First-principles data

compound	symmetry	system	measured	theory	remark	result
AlH₂ adsorbate on Al-terminated γ-TiAl (110)	-	-	-	rev-vdW-DF2	this method missed its lab check; some starts fell apart, so it may be short-lived	formation energy from bulk Al and gaseous H₂ -0.49 eV
B at the (10-12)[1-210] symmetric tilt grain boundary in hcp Ru	-	interstitial, 5.84 solute atoms per nm²	-	r2SCAN meta-GGA	the solute changed the boundary's structure	nearest-neighbour B–Ru spacing (minimum) 2.05 angstrom; net atomic charge of the B solute from Bader analysis -0.05 e; dilation normal to the GB plane relative to the clean GB 0.32 angstrom
gas-phase reaction SiHEt3 → SiHEt2 + Et	-	-	-	r2SCAN-D4//PBE0-D3(BJ)	-	enthalpy of bond dissociation at 298 K 329.4 kJ/mol
pristine W(110)	-	tetrakis(dimethylamido)hafnium adsorbed on a full inhibitor layer of hexafluoroacetylacetone (enol) (bound by Hhfac → C5HO2F6* + ½ H2; 2.0 per nm²), 1.48 nm² cell, gas at 10 Pa	-	transition-state theory on rev-vdW-DF2//r2SCAN+rVV10	not checked against measurements; with estimated vibrations	common logarithm of the fraction of sites occupied by the intact molecule at equilibrium at 250 °C, disregarding reactions -8.0
aqueous half-reaction [RuOF4(HF)] + 2 e⁻ ⇌ [RuF5(OH)]²⁻	-	-	-	ωB97M-V/C-PCM//B3LYP-D4 with no outer waters and a literature proton hydration energy	the same calculation in ωB97M-V/SMD missed its lab check	standard electrode potential relative to the standard hydrogen electrode (SHE) 2.41 V
one gold atom on a suspended hexagonal BN single layer containing a double vacancy	-	at the transition state for passing through	-	r2SCAN+rVV10	-	atom–sheet distance, measured from the sheet's mid-plane 0.00 angstrom; Bader effective charge of Au, positive for electron loss -0.06 e; Hirshfeld spin population of Au, N↑ − N↓ 0.14 μB; net magnetic moment (spin) 1 μB; minimum Au–B separation 2.02 angstrom; minimum Au–N separation 2.06 angstrom
silanol-terminated SiO₂ (α-cristobalite, (101) face) with 4.9 single ≡Si–OH sites per nm²	-	C atom (in a molecule with no bond to the surface; bonded to 3 H and O; one of 3 alike) of intact adsorbed SiPh(OMe)3, coverage 0.61 per nm²	-	PBEsol ΔSCF on r2SCAN+rVV10 geometries	not checked against measurements	core-level C 1s binding-energy shift (relative to C bonded to 3 H and O in gaseous SiPh(OMe)3) 0.29 eV
one Ag atom replacing one Si atom 5.1 Å under the Si-terminated (011) face of PtSi	-	axes b < a < c	-	RPBE on rescaled rev-vdW-DF2 geometries	the same calculation in rev-vdW-DF2 missed its lab check on pure metals	ΔE_sub (Ag from Ag(s), Si to Si(s)) 1.21 eV
F_O defect in melt-quenched amorphous InGaZnO₄ (quench rate: 270 K/ps)	-	at an O site originally bonded to Ga at 1.90 Å, Ga at 2.04 Å, In at 2.12 Å, In at 2.30 Å, Fermi level at the conduction band minimum, against ½F2 and ½O2	-	HSE06 (relaxed in HSE06)	a learned potential made the glass; not checked against measurements; one site in one model	charged-state formation energy (q = +1) -0.78 eV; charged-state formation energy (q = -1) 0.98 eV
beta-Si3N4	P63/m	C on Si's site next to P on Si's site, charge -1, C1 symmetry	-	PBEsol at r2SCAN's lattice	-	length of the shortest P–N bond at the defect center 1.546 angstrom; average distance between the defect C atom and 3 neighboring N atoms 1.500 angstrom
Rh self-diffusion along the coincidence interface of Rh(111) with N-terminated wurtzite AlN(000-1)	-	matched at 4:3 surface cells, rotated by 30°, AlN strained by -0.1% and -0.1%	-	RPBE	the same calculation in r2SCAN missed its lab check; an idealized interface; may depend on the cell's width	Evf of Rh 0.36 eV; energy of formation of a Rh self-interstitial 4.19 eV
dissociation of adsorbed CH₃NHCHCH₂ into adsorbed CH₃NHCCH₂ and H on the Co/Si-terminated CoSi(100) surface	-	-	-	RPBE//rev-vdW-DF2	-	activation energy (Ea) relative to the adsorbed reactant state 0.73 eV; transition-state energy referenced to the vapour-phase reactant 0.03 eV
bare Cu(111)	-	MoF6 adsorbed, 0.88 nm² cell	-	optB88-vdW//r2SCAN+rVV10	not checked against measurements	molecular adsorption energy (negative if bound) -1.04 eV
Ge	-	substitutional Ta, charge -1, 2 unpaired electrons, no free-carrier scattering	-	r2SCAN + T-matrix and Boltzmann transport	this method missed its lab check on dopants that give free carriers; leaves out scattering by the defect's spin or reorientation	lattice thermal conductivity at 300 K for a defect concentration of 1 × 10¹⁷ cm⁻³ 60.3 W m-1 K-1; phononic thermal conductivity at 300 K with 1 × 10¹⁸ defects per cubic centimeter 59.2 W m-1 K-1; κ_lat(300 K) at a defect concentration of 1×10¹⁹ cm⁻³ 52.4 W m-1 K-1; lattice thermal conductivity at 300 K for a defect concentration of 1 × 10²⁰ cm⁻³ 33.9 W m-1 K-1; phonon heat conductivity for 1 × 10²¹ defects per cubic centimeter at 300 K 13.4 W m-1 K-1
gas-phase dissociative ionization e⁻ + Zr(MeCp)Me(OMe) → Zr(MeCp)(OMe)⁺ + CH3 + 2 e⁻	-	-	-	ωB97M-V//ωB97X-D3(BJ)	not checked against measurements	thermodynamic threshold (T = 0 K) 8.56 eV
baddeleyite (ZrO₂)	-	substitutional Rh impurity at the Zr site, charge -1, atom: Zr with 7 O at 2.06 to 2.30 Å, 3.6 Å from the defect	-	r2SCAN ΔSCF	such values missed their lab check, which had only other elements	Zr 3d core-level shift (CLS) referenced to the ideal bulk crystal -0.41 eV; initial-state term of ΔEB(Zr 3d) (defective minus perfect crystal) -0.36 eV; core-hole screening component of the zirconium 3d XPS chemical shift vs. the defect-free crystal -0.05 eV
Ni₅Ga₃	Cmmm	(101) top surface, current in that plane and perpendicular to [010], single crystal with fully diffuse surfaces, with the a axis shorter than b	-	r2SCAN + a Boltzmann size-effect model	not checked against measurements; its bulk resistivity comes from a calculation that missed its lab check	line resistivity at 295 K (5 nm CD, aspect ratio 1) 32.5 uOhm cm; line resistivity at 295 K (10 nm CD, aspect ratio 1) 22.4 uOhm cm; line resistivity at 295 K (20 nm CD, aspect ratio 1) 17.0 uOhm cm
pristine Ir(111)	-	reaction MoOCl4 → MoOCl3* + Cl*, 1.02 nm² cell, gas at 10 Pa	-	transition-state theory on rev-vdW-DF2//r2SCAN+rVV10	this method missed its lab check on sticking probabilities; a lower, reacted state exists; other bonds change too	base-10 logarithm of the reverse rate coefficient in s⁻¹ at 250 °C 9.4
substitutional I at the Al site 4.4 Å below the Al/Ir-terminated IrAl(110) surface	-	-	-	rev-vdW-DF2	-	Δz of I from the topmost clean-surface atoms (positive outward) -4.23 angstrom; off-site relaxation distance of iodine 0.16 angstrom; minimum I–Ir interatomic distance 2.60 angstrom; minimum I–Al interatomic distance 3.03 angstrom; AIM atomic charge q_I 0.50 e; maximum atomic displacement d_max in the host 0.22 angstrom
EtOH adsorbed on hydroxylated wurtzite ZnO(0001), with 5.6 bridging OH per nm²	-	coverage 0.92 per nm², reacted: split into C2H5O (on Zn) and H (on O), 1 O-H bond opened	-	r2SCAN+rVV10	not checked against measurements; the slab has an unscreened polarization field; other products may be lower	reaction energy for chemisorption from the gas, with reaction at the surface (negative = exothermic) -1.39 eV
perovskite (CaTiO₃)_8 containing 4 Ca-site La and 4 Ti-site Ga	-	one quasi-random cell, stress-free, space group P1, pseudocubic axes a ≤ b ≤ c, single domain at 0 K and fixed strain	-	GGA-PBEsol	the same calculation in r2SCAN+rVV10 missed its lab check; the perovskite cell's tilts and polarity may come from its cation order; the cell is polar, so this may be a frozen ferroelectric's response; r2SCAN+rVV10 overestimates undoped CaTiO3's permittivity	average total (electronic + ionic) dielectric constant 75.5; static εr (E ∥ a) 72.0; static dielectric constant along b 109; c-axis static dielectric constant 44.9
α-Ga₂O₃	R-3c	substitutional N impurity at the O site	Ga2O3 (β, C2/m): defect level above the valence band = 0.165 eV (film, for N, acceptor)	G0W0@r2SCAN + r2SCAN relaxation energies	the host's gap may be too narrow; not converged with the cell's size; not checked against measurements	transition level ε(0/-1) measured from the VBM 2.38 eV
CuAl₂	I4/mcm	H at an interstitial site, another low site, H next to 2 Al, 1.40 Å from the nearest ideal Al site	-	r2SCAN meta-GGA	-	energy quantum of the softest of the three localised hydrogen vibrations with the host held fixed 61 meV; intermediate ħω of the three localized H modes in a rigid host lattice 64 meV; ħω_max of the three H modes (fixed host) 247 meV
gas-phase ion-pair formation e⁻ + MoCp(OMe)2 → MoCp(OMe)⁺ + OCH3⁻ + e⁻	-	-	-	B2GP-PLYP-D3(BJ)//ωB97X-D3(BJ)	not checked against measurements	thermodynamic threshold (T = 0 K) 7.67 eV
α-quartz GeO2	P3121	vacancy of O, charge +1, spin 1/2, about C1 symmetry, nucleus: Ge with 4 O at 1.70 to 1.92 Å, part of the defect, 4.39 Å from the atom with the most spin	-	PBEsol on HSE06 geometries	this charge is never the stable one; the isotropic part lacks core polarization	⁷³Ge isotropic HF parameter a -0.68 MHz; ⁷³Ge axial hyperfine parameter b (defined by A∥ = a + 2b) -0.04 MHz
otherwise clean GaN(10-10), strained by −3.0% in its plane	-	reaction CH3* + H* → CH4(g) (recombinative desorption) at two bonded surface atoms (Ga-CH3 and N-H), 1.24 nm² cell	-	r2SCAN+rVV10	-	zero-point energy correction to the activation energy -0.16 eV; ZPE(separated products) − ZPE(initial state) -0.08 eV
one hafnium atom incorporated in delta-phase Ni₂Si at the nickel lattice site 0.7 Å below the (100) surface terminated by nickel	-	axes b < a < c	-	r2SCAN+rVV10 on rescaled rev-vdW-DF2 geometries	the same calculation in rev-vdW-DF2 missed its lab check on pure metals; reference state: a whole plane shifted sideways, so it may depend on the slab's size	segregation energy relative to the equivalent site 3.8 Å below the surface (negative if this site is favored) -0.58 eV
the aqueous cleavage of the Si-O bond of Si(OH)2F-OSi(OH)3 (a cluster model of SiO2) by water (helped by F⁻)	-	3 further explicit waters, etchant at 1 mol/L, associative path	-	LC-ωPBE-D3(BJ)/SMD//B3LYP-D4	this method missed its lab check; the change with temperature is unreliable	log10 of the per-bond transition state theory rate in s⁻¹ at 80 °C in 1 M etchant 3.4
ferroelectric LiNbO₃	R3c	substitutional Ti impurity at the Li site	-	HSE06 hybrid DFT	-	nearest-neighbour distance dNN of Ti (neighbour: O), charge +3 1.90 angstrom; Ti displacement from the ideal lattice site, charge state +3 0.08 angstrom; nearest-neighbour distance dNN of Ti (neighbour: O), charge +2 2.02 angstrom; Ti displacement from the ideal lattice site, charge state +2 0.14 angstrom; nearest-neighbour distance dNN of Ti (neighbour: O), charge +1 1.98 angstrom; Ti displacement from the ideal lattice site, charge state +1 0.23 angstrom
SiF adsorbed on the Mo(110) surface precovered with 14.3 × 10^14 Si atoms/cm²	-	1.12 nm² cell	-	rev-vdW-DF2	-	total net Bader charge summed over the adsorbate atoms 0.05 e; work function change upon adsorption, ΔΦ 0.04 eV; highest harmonic vibrational frequency of the adsorbate 843 1/cm
dissociation of adsorbed Ti(NH₂)I₄ into adsorbed Ti(NH₂)I₃ and I on the N/Ti-terminated TiN(100) surface	-	-	-	harmonic transition-state theory on r2SCAN+rVV10//rev-vdW-DF2	the same calculation in rev-vdW-DF2 missed its lab check on barriers	log₁₀ of the forward rate constant kf (s⁻¹) at 200 °C 9.4; log₁₀ of the forward rate constant kf (s⁻¹) at 300 °C 10.0; log₁₀ of the forward rate constant kf (s⁻¹) at 400 °C 10.3; common logarithm of the rate constant of the back reaction in s⁻¹ per site, at 300 °C and unit coverages -0.8
clean W(110) vs. a-Si₃N₄ bearing 4.3 NH₂/nm² and 4.3 NH/nm²	-	initial uptake of bis(cyclopentadienyl)dimethylhafnium after the inhibitor aniline (100 Pa; a layer with a one-molecule gap in each cell wherever it stays), precursor at 10 Pa	-	transition-state theory on r2SCAN+rVV10 (no better than guessing on published processes)	this method missed its lab check on sticking probabilities; first steps on ideal surfaces, not a film's selectivity; one patch of a glass that a learned potential made; the limits are for a further step that takes 1 s or no time; the slab has a lower form; this approach missed its lab check on selectivity; uptake on W(110) is rough	lower estimate of log10 of the relative uptake rate, W(110) vs. Si₃N₄, at T = 250 °C 1.6; lower estimate of log10 of the relative uptake rate, W(110) vs. Si₃N₄, at T = 350 °C -0.8; upper limit of the log10 uptake-rate ratio W(110)/Si₃N₄ at 250 °C 7.9; upper limit of the log10 uptake-rate ratio W(110)/Si₃N₄ at 350 °C 7.7